DFT results

## gas-phase ion-pair formation e⁻ + TaCl4(dmp) → TaCl3(dmp)⁺ + Cl⁻ + e⁻, dmp: 3-dimethylaminopropyl
PBE0-D3(BJ)//ωB97X-D3(BJ) results
remark: not checked against measurements
minimum energy thermochemically required for the reaction at 0 K: 6.28 eV